Calculated properties

## AuRaOF (space group P4/nmm)
HSE12s results
mean atomic volume: 18.3 Å^3/atom

## PtRh2Ir (space group I-4m2)
MS0 results
mean atomic volume: 13.9 Å^3/atom

## Sn2O3 (space group R-3)
DFT-LDA results
remark: doubtful: it relaxed to a cell whose proportions differ from the given one's by over 8%
mean atomic volume: 16.1 Å^3/atom

## AlCo3W2 (space group Cmmm), -1.2% biaxial strain in the (001) plane
HSE06 hybrid DFT results
mean atomic volume: 12.0 Å^3/atom